crystal  symmetry  case  method  remark  result
BaCo2Si  P6_3/mmc, hexagonal  (0001) biaxial strain, ε = -3.6%  DFT (PBEsol)  -  density of states within about 0.2 eV of the Fermi level 1.140 states/eV per atom; spin polarisation near the Fermi level -50.32 %; largest spin moment on one atom 0.440 μB; magnetocrystalline anisotropy per volume (positive for an easy axis) -0.186 MJ/m³; orbital moment of the most magnetic element 0.018 μB; energy relative to the unstrained cell 39.23 meV/atom
Ag7Pt  C2/m  -  r2SCAN meta-GGA  -  density 11.64 g/cm³; mean distance to the nearest neighbour 2.855 Å; lattice constant a 9.566 Å; lattice constant b 2.867 Å; lattice constant c 10.03 Å; β of the conventional cell 99.83 °
Ta2HfS2Se4  P3m1  at 3 GPa  rev-vdW-DF2  -  volume 21.2 Å³ per atom
SrCa3Ge6  Pm, monoclinic  -  HISS  -  theoretical band gap 0.00 eV
Ag3SH2  Immm, orthorhombic  -  vdW-DF-cx  doubtful: it relaxed to a cell whose proportions differ from the given one's by over 8%  formation energy 0.16 eV per atom
Ta2WCo5  Pmmm  -  SevenNet-0 (machine-learned potential)  -  shear modulus (Hill average) 50.43 GPa; Young's modulus (Hill average) 140.6 GPa; Poisson's ratio (Hill average) 0.394; longitudinal speed of sound in a polycrystal 4.607 km/s; transverse speed of sound in a polycrystal 1.926 km/s; elastic Debye temperature 277.1 K
Ni5Al6  Immm, orthorhombic  -  DFT (PBEsol)  -  bulk modulus 155 GPa
Sr2Pd3Sb4  P-4m2, tetragonal  with the lattice vectors of Sr2Ni3Sb4  WC  -  density of states within about 0.2 eV of the Fermi level 0.353 states/eV per atom